Simulation summary

Formula & Symmetry & Method & Shear modulus [GPa] & Young's modulus [GPa] \\
\hline
Hg2Nb2O7 & Fd-3m & DFT (PBEsol) & 69 & 181 \\